DFT results

O solute at the Σ3 (112)[1-10] STGB in fcc Ir, substituting on the most compressed Ir site, one solute atom per 0.72 nm²; DFT (r2SCAN) (remark: this method missed its lab check; the solute relaxes over 1 Å off that site); segregation energy relative to a substitutional site in bulk Ir (negative = favorable segregation): 0.10 eV